First-principles data

InErO<sub>3</sub> (R3c, #161) by DFT (r2SCAN) -> elastic shear modulus 65 GPa, tensile modulus 171 GPa
Zr3Te2 (I4/mmm) by r2SCAN+D4 -> elastic shear modulus 34 GPa, tensile modulus 82 GPa
HgNa<sub>2</sub>SiS<sub>4</sub> (I-4, #82) by r2SCAN+rVV10 -> elastic shear modulus 8 GPa, tensile modulus 21 GPa
RhFeNa<sub>2</sub>O<sub>4</sub> (P2/m, #10) by r2SCAN+U -> elastic shear modulus 76 GPa, tensile modulus 191 GPa
Dy<sub>5</sub>Se<sub>6</sub>S (C2/m, #12) by r2SCAN+rVV10 -> elastic shear modulus 38 GPa, tensile modulus 98 GPa
CuLiTe (F-43m, #216) by DFT (r2SCAN) -> elastic shear modulus 25 GPa, tensile modulus 64 GPa
Ga<sub>4</sub>Fe<sub>8</sub>MnTi<sub>3</sub> (P4mm, #99) by DFT (r2SCAN) -> elastic shear modulus 59 GPa, tensile modulus 151 GPa
Na<sub>7</sub>CN<sub>2</sub> (C2/m, #12) by DFT (r2SCAN) -> elastic shear modulus 8 GPa, tensile modulus 19 GPa
Cr<sub>2</sub>V<sub>2</sub>C<sub>3</sub> (Cmcm, #63) by DFT (r2SCAN) -> elastic shear modulus 145 GPa, tensile modulus 364 GPa
ScCo<sub>3</sub>O<sub>6</sub> (C2/m, #12) by DFT (r2SCAN) -> elastic shear modulus 105 GPa, tensile modulus 262 GPa
AlSi<sub>2</sub>As (P3m1, #156) by DFT (r2SCAN) -> elastic shear modulus 51 GPa, tensile modulus 127 GPa
GaBiO<sub>3</sub> (R3c, #161) by r2SCAN+U -> elastic shear modulus 39 GPa, tensile modulus 105 GPa
Al<sub>2</sub>MgS<sub>4</sub> (Imma, #74) by DFT (PBEsol) -> elastic shear modulus 43 GPa, tensile modulus 110 GPa
RhFe<sub>2</sub>Na<sub>3</sub>As<sub>3</sub> (Pmmn, #59) by DFT (r2SCAN) -> elastic shear modulus 29 GPa, tensile modulus 72 GPa
Si13As9 (C2/m) by DFT (r2SCAN) -> elastic shear modulus 17 GPa, tensile modulus 40 GPa
MgZnS2 (P3m1) by DFT (r2SCAN) -> elastic shear modulus 26 GPa, tensile modulus 69 GPa